First-principles data

r2SCAN ΔSCF on r2SCAN+rVV10 geometries run on bare, unpassivated NiSi(010) (space group No. 62, Pnma setting, b shortest), Ta atom (bonded to 4 N) of intact adsorbed Ta(NtBu)(NEt2)3, adsorbed at a surface density of 0.44 × 10¹⁴ per cm² (remark: not checked against measurements; the thin slab distorts; the surface is metastable, as it has a lower form; less sure for a transition metal in a compound) finished: core-level Ta 4f7/2 binding-energy shift (relative to Ta bonded to 4 N in gaseous Ta(NtBu)(NEt2)3, after adding the adsorbate-free surface's work function) = 0.29 eV, initial-state part of the Ta 4f7/2 shift (relative to Ta bonded to 4 N in gaseous Ta(NtBu)(NEt2)3, after adding the adsorbate-free surface's work function) = 2.04 eV, final-state (screening) part of the Ta 4f7/2 shift (relative to Ta bonded to 4 N in gaseous Ta(NtBu)(NEt2)3, after adding the adsorbate-free surface's work function) = -1.75 eV
PBEsol ΔSCF on r2SCAN+rVV10 geometries run on distorted, bare (100) slab of cubic TaN, surface Ta atom (bonded to 5 N, and to C of the adsorbate; 0.5 Å below the adsorbate-free surface's top heavy atom) beside intact adsorbed acetone, adsorbed at a surface density of 0.65 × 10¹⁴ per cm² (remark: its lab check passed, but had no case like this; the thin slab distorts; the surface is metastable, as it has a lower form; the slab is probably too thin, so it may be 0.4 eV off) finished: ΔBE(Ta 4f7/2) vs. the substrate peak = -0.52 eV
r2SCAN ΔSCF on r2SCAN+rVV10 geometries run on amorphous Ta₂O₅ with 4.7 OH groups/nm², Ta atom (in C6H18N3Ta; bonded to 3 N, and to 2 O of the surface) of the adsorbed product of the step O-H* + O-Ta(NMe2)4* → (O)2Ta(NMe2)3* + HNMe2 (earlier: Ta(NMe2)5 binds at O-H and loses NMe2 as HNMe2), adsorbed at a surface density of 0.79 × 10¹⁴ per cm² (remark: its lab check passed, but had no case like this; one small patch, and a learned potential made the glass; the surface is metastable, as it has a lower form; the product may have lower forms; less sure for a transition metal in a compound) finished: ΔBE(Ta 4f7/2) vs. the substrate peak = -0.80 eV, Ta 4f7/2 CLS in the initial-state approximation, relative to the substrate peak = -0.76 eV, Ta 4f7/2 core-level shift from the substrate line (final-state part only) = -0.04 eV